First-principles data

Calculations on the orthorhombic TaMn2B4 (001) surface [Immm] with r²SCAN yield a work function Φ of 3.4 eV.
With r²SCAN, we obtain for the (001) surface of Ca2Mn2C3 [C2/m] a work function Φ of 1.7 eV.
With r²SCAN+rVV10, we obtain for the monoclinic HfTiMnNiSi2 (001) surface [P2_1/m] a work function Φ of 4.6 eV.
Calculations on the orthorhombic Pd2CoSi (011) surface [Pnma] with r²SCAN yield a work function Φ of 4.8 eV.
Calculations on the B2 MgAu (111) surface [Pm-3m] with r²SCAN yield a work function Φ of 3.9 eV.
Calculations on the orthorhombic Fe2Pd3CuAl6 (101) surface [Immm] with r²SCAN yield a work function Φ of 4.4 eV.
With r²SCAN, we obtain for the (112) surface of Sc3NiC4 [Immm] (no spin) a work function Φ of 3.4 eV.
Calculations on the cubic KWO3 (310) surface [Pm-3m] with r²SCAN yield a work function Φ of 3.3 eV.
With r²SCAN, we obtain for the orthorhombic LiTa3N4 (201) surface [Pmma] a work function Φ of 3.2 eV.
Calculations on the orthorhombic divanadium phosphide (210) surface [Pnma] with r²SCAN yield a work function Φ of 4.4 eV.